Computed values

Q: What does r²SCAN give for NdGaN2 [#122]?
A: The mean atomic volume is 14.1 Å³ per atom.